Calculated properties

tetragonal Ba2HfPbO6 (barium hafnium lead oxide) (P4/mmm) was studied in PBEsol, where its mean atomic volume equals 14.9 Å³/atom.